Computed values

Calculations on rock salt aluminum nitride (-1.2% biaxial strain in the (001) plane) with r2SCAN+D3(BJ)-ATM yield an energy relative to the unstrained cell of 4.048 meV/atom and a mean in-plane stress, positive in tension of -6.798 GPa.

Calculations on As1 B5 N4 (space group Imm2, orthorhombic) with DFT-PBEsol yield a density of states within about 0.2 eV of the Fermi level of 0.048 states/eV per atom.

With PET-MAD-S 1.6 (machine-learned potential), we obtain for Y3Au3Ag3Al2Ga (space group Imm2) a volume of 19.7 Å³/atom.

Calculations on BeZnSeTe (space group Pmm2) (+3.6% uniaxial strain along [001]) with DFT-PBEsol yield a calculated smallest direct gap of 1.328 eV.